DFT results

r2SCAN+rVV10 run on (101)-oriented alpha-cristobalite SiO₂ with 4.9 Q3 Si-OH surface sites per nm², band of the Hf-C stretch of CH bonded to two C and Hf (mixed with the skeletal bend at CH bonded to two C and Hf; 2 modes per cell) at the reacting site after the step O-H* + HfCp2Me2 → O-Hf(C5H5)2Me* + CH4, 1.6 nm² cell (remark: such values missed their lab check in r2SCAN+rVV10; the product may have lower forms; less sure, as it couples to atoms that were held) finished: ω_harm (intensity-weighted mean) = 302 cm-1, harmonic wavenumber after deuteration (H → D) = 279 cm-1